Calculated properties

[DFT (r2SCAN)] β-Si3N4 in P6_3/m, S incorporated on the N sublattice, charge-state-specific ground-state geometry (remark: a doubtful state; its two charges lie on unlike sites or axes; not checked against measurements): transition level above valence band (-1/-3) = 4.06 eV, pressure coefficient of the transition level's height above the valence band (-1/-3) = -23 meV/GPa, pressure coefficient of the transition level's depth below the conduction band (-1/-3) = 38 meV/GPa